Computed values

- BaAuIn2Si [I4mm], neutral Si vacancy, 25-atom cell: SOGGA N(E) within ~0.4 eV of EF 0.434 states/eV per atom